First-principles data

DFT (r2SCAN) run on monoclinic Cu5Te2Se2 (C2/m, monoclinic) finished: density of states at the Fermi level = 0.64 per eV per atom
r2SCAN+rVV10 run on trigonal KNaThBr6 (P-31c, trigonal) finished: hull distance = 21 meV/atom, energy of cohesion = 3.85 eV/atom, ρ_calc = 3.92 g/cm^3, heat of formation with spin-orbit effects included = -1.925 eV/atom
DFT (r2SCAN) run on Ba3Pt3Zn (Cmcm) finished: ε2 at 0.5 eV excluding the intraband (Drude) term = 64, ε2 at 0.75 eV excluding the intraband (Drude) term = 35, ε2 at 1 eV excluding the intraband (Drude) term = 19, ε2 at 1.25 eV excluding the intraband (Drude) term = 17, ε2 at 1.5 eV excluding the intraband (Drude) term = 13, ε2 at 2 eV excluding the intraband (Drude) term = 11
DFT (r2SCAN) run on orthorhombic NiPt3 (Pnma, orthorhombic) finished: average QTAIM atomic volume of Ni = 10.3 Å³, average QTAIM atomic volume of Pt = 15.8 Å³
DFT (r2SCAN) run on AgCuHgSiS4 (I-4) finished: 11 component of the elastic stiffness tensor in Voigt notation = 94.7 GPa, 12 component of the elastic stiffness tensor in Voigt notation = 64.3 GPa, 13 component of the elastic stiffness tensor in Voigt notation = 61.1 GPa, 33 component of the elastic stiffness tensor in Voigt notation = 85.1 GPa, 44 component of the elastic stiffness tensor in Voigt notation = 28.3 GPa, 66 component of the elastic stiffness tensor in Voigt notation = 32.5 GPa
r2SCAN shifted to the HSE06 gap + SOC run on monoclinic Na3Bi2ScS6 (C2/m, monoclinic) finished: calculated onset energy in excess of the band gap Eg = 0.32 eV, direct absorption edge (α = 10 μm⁻¹) = 2.43 eV, α at 589 nm (direct transitions only) = 0.00 per μm, ideal solar cell efficiency η (thickness L = 0.5 μm, direct absorption) = 14.4 %
DFT (r2SCAN) run on cubic ScRuCuGa (F-43m, cubic) finished: density of states at the Fermi level = 0.53 per eV per atom
DFT (r2SCAN) run on NbMoGe (Pnma) finished: reflectivity for light of wavelength 450 nm = 51 %, reflectivity for light of wavelength 550 nm = 54 %, reflectivity for light of wavelength 633 nm = 54 %, reflectivity for light of wavelength 650 nm = 54 %
DFT (r2SCAN) run on CaMg15In4 (P4/mmm) finished: L* = 93, CIE 1976 a* coordinate = 0.00, CIELAB yellow-blue coordinate b* = -1, chroma in the CIE L*a*b* colour space = 1
r2SCAN + SOC run on monoclinic CaY2Te2Se2 (P2/m, monoclinic) finished: spin-orbit split-off energy = 0.66 eV, spin-orbit-induced spin splitting in the valence band = 0.00 meV, valence-band spin-splitting constant = 0.00 eV Å, spin splitting of the conduction band = 0.00 meV, spin-splitting parameter α of the conduction band = 0.00 eV Å
hybrid DFT (HSE06) run on cubic K2Zn2(SO4)3 finished: calculated Eg^dir = 6.89 eV, calculated band-gap energy (incl. SOC) = 6.85 eV
DFT (r2SCAN) run on La2PdCu3As4 (P-4m2) finished: abs. cross section per particle volume (small sphere in water, 400–700 nm) = 15 μm²/μm³, abs. cross section per particle volume (small sphere in water, 700–1350 nm) = 5.9 μm²/μm³
DFT (r2SCAN) run on Mg8Sn (I4/mmm) finished: Fermi-level DOS projected onto Sn 5s orbitals (per eV per Sn atom) = 0.044, Fermi-level DOS projected onto Sn 5p orbitals (per eV per Sn atom) = 0.30
DFT (r2SCAN) run on LaMg2Rh2 (P4/mbm) finished: shear modulus of elasticity = 22.3 GPa, tensile modulus = 61.9 GPa, Poisson ratio = 0.39, ρ_calc = 6.98 g/cm^3, incompressibility K = 89.4 GPa, AU = 11
r2SCAN+rVV10 run on orthorhombic Ba2MgS3 (Pnma, orthorhombic) finished: 5p-projected electron count per Ba site in the occupied bands = 6.0, occupied Ba 5p band center relative to the valence band maximum = -11.70 eV, 3p-projected electron count per S site in the occupied bands = 5.5, occupied S 3p band center relative to the valence band maximum = -1.17 eV
DFT (r2SCAN) run on tetragonal ThNiSi (I4_1md, tetragonal) finished: absolute value of the nuclear quadrupole coupling constant of nickel = 30.3 MHz, highest zero-field quadrupole resonance frequency of the Ni nuclei = 15.2 MHz, EFG Vzz (Si) = 0.90 ×10²¹ V/m², asymmetry parameter η of the Si EFG tensor = 0.61